DFT results

formula  case  theory  remark  result
Rh self-diffusion along the coherent interface of Rh(111) with Ru(0001)  domain matching at 1:1 surface unit cells, 0° twist, Ru carrying strains of -0.6% and -0.6%  r²SCAN  this method missed its lab check; an idealized interface  energy required to form a Rh vacancy 1.79 eV; formation energy E_f of the Rh self-interstitial defect 6.39 eV
Rh self-diffusion along the coincidence interface of Rh(111) with N-terminated TiN(111)  surface cell ratio 16:13, misorientation 13.9°, ε1 = -0.4% and ε2 = -0.4% in TiN  r²SCAN  this method missed its lab check; an idealized interface  energy required to form a Rh vacancy 0.40 eV; formation energy E_f of the Rh self-interstitial defect 4.09 eV
Rh self-diffusion along the coincidence interface of Rh(111) with Si-terminated 3C-SiC(111)  matched at 4:3 surface cells, rotated by 30°, SiC strained by 0.7% and 0.7%  r²SCAN  this method missed its lab check; an idealized interface; may depend on the cell's width  energy required to form a Rh vacancy 1.43 eV
Rh self-diffusion along the Σ5 (210)[001] symmetric tilt boundary in fcc Rh  -  RPBE  the same calculation in r2SCAN missed its lab check  energy required to form a Rh vacancy 1.08 eV; formation energy E_f of the Rh self-interstitial defect 1.08 eV